dissociative ionization of gas-phase InH2 by electron impact to give InH⁺ + H + 2e⁻
functional: PBE0-D3(BJ)//ωB97X-D3(BJ)
remark: not checked against measurements
thermochemical threshold energy at 0 K: 9.34 eV